Computed values

Formula	Case	Theory	Remark	lg(k/s⁻¹) for passage over the barrier from the adsorbed state at 100 °C	lg(k/s⁻¹) for passage over the barrier from the adsorbed state at 200 °C	lg(k/s⁻¹) for passage over the barrier from the adsorbed state at 300 °C	lg(k/s⁻¹) for passage over the barrier from the adsorbed state at 400 °C
α-cristobalite SiO₂(101) with a single-silanol density of 4.9 nm⁻²	reaction Y-O-H* + LaCp3 → Y-O-La(C5H5)2* + CpH (next cycle's ligand exchange; following O-H* + YCp3 → O-Y(C5H5)2* + CpH and then O-Y(C5H5)2* + H2O → O-Y(C5H5)(OH)* + CpH and then O-Y(C5H5)(OH)* + H2O → O-Y(OH)2* + CpH; the grafted Y is bonded to three O and one OH of the surface), 1.63 nm² supercell	transition-state theory on r2SCAN+rVV10	this method missed its lab check on barriers; a surface group had already gained or lost an atom, unlike in the equation; the products lie above the transition state; the starting fragment isn't quite the equation's	-1.9	1.1	3.0	4.4